DFT results

| crystal | symmetry | system | measured | functional | remark | result |
|---|---|---|---|---|---|---|
| RaTiO3 | R3m | - | - | r²SCAN+rVV10 | - | atomic volume 14 Å³ per atom |
| BiO(NO3) | Pcca | (010) surface | - | r²SCAN+rVV10 | - | semilocal ionization energy 8.73 eV; electron affinity Eea calculated with a semilocal XC functional 5.71 eV |
| InAuBaS3(132) surface | Cmcm, no. 63 | - | - | r²SCAN+rVV10 | - | γ_surf 0.4 J/m2 |
| Ni6Zn3Al2Ge3 | Ia-3 | - | - | DFT-r2SCAN | - | compression modulus 153 GPa |
| Al5Si4C4N5 | P3m1, no. 156 | - | - | r²SCAN+rVV10 | - | mass per unit volume 3.25 g/cc; ΔE vs. competing phases 41 meV per atom; cohesive energy 6.19 eV atom⁻¹ |
| NaGe30MoTe8Se24(10-11) surface | R3m, no. 160 | - | - | r²SCAN+rVV10 | - | γ_surf 0.3 J/m2 |
| Zr2Mo3C5 | P63/mmc | (20-21) surface | - | DFT-r2SCAN | - | γ_surf 2.7 J/m2 |
| NiCo6Fe | P-6m2, no. 187 | - | - | DFT-r2SCAN | - | atomic volume 11 Å³ per atom |
| AlIr3Si3(110) surface | P41, no. 76 | - | - | DFT-PBEsol | - | work function 4.9 eV |
| Pd5PbBi | I4/mmm | - | - | DFT-r2SCAN | - | net magnetization 0.0 μ_B/atom |
| Cd2Zn2PSeSBr | P21 | - | - | DFT-r2SCAN | - | compression modulus 51 GPa |
| Na3As (sodium arsenide) | Fm-3m, no. 225 | - | Na3As (hexagonal, P63/mmc): density = 2.328 g/cm³ | r²SCAN+rVV10 | - | mass per unit volume 2.73 g/cc; ΔE vs. competing phases 36 meV per atom; cohesive energy 2.12 eV atom⁻¹ |
| ZrY3N4 | Pm-3m, no. 221 | - | - | DFT-r2SCAN | - | mass per unit volume 6.20 g/cc; ΔE vs. competing phases 41 meV per atom; cohesive energy 6.58 eV atom⁻¹; electronic DOS g(EF) 0.14 per eV per atom |
| Zn2FeRu(P2O7)2 | P-1 | (1-10) surface | - | RPBE | relaxed again to a volume 9% larger than its try's | ΔE_H (RPBE) -0.04 eV |
| B13C3N12 | P-3m1, no. 164 | - | - | r²SCANh | - | calculated band-gap energy 1.4 eV |
| VNb4S4 | C2/m, no. 12 | - | - | DFT-r2SCAN | - | modulus of rigidity 69 GPa; Young's modulus of elasticity 172 GPa |
| V3MgSr4O13 | P-1, no. 2 | - | - | r²SCAN+U | - | maximum local magnetic moment 0.80 μB; saturation magnetization 0.00 T; ferromagnetic stabilization energy relative to the lowest competing magnetic order -2 meV per magnetic atom |
| ordered Zr0.5Ti0.5O2 | P2/c, no. 13 | - | - | r²SCAN+rVV10 | - | atomic volume 13 Å³ per atom |
| TiSc4Ge3 | P-31m, no. 162 | - | - | DFT-r2SCAN | - | net magnetization 0.0 μ_B/atom |
| low-temperature Ru2Ge3 | - | - | - | DFT-r2SCAN | - | compression modulus 185 GPa |
| Zn20Ge2Si18AsN39 | P1, no. 1 | - | - | DFT-r2SCAN | - | formation energy from the elements -0.9 eV atom⁻¹ |
| Nb3YKCl13 | P3, no. 143 | - | - | DFT-HSE06 | - | calculated smallest valence-to-conduction band separation at the same k-point 1.84 eV |
| IrSrSb | Pnma, no. 62 | - | - | r²SCAN+rVV10 | - | atomic volume 23 Å³ per atom |
| Al6Ba4O12Te | I-43m, no. 217 | N-for-O substitution (NO) | - | r²SCAN, against HSE06's band edges | - | EA − EV of the dopant 1.18 eV; deepest defect level measured from the nearest band edge 1.18 eV |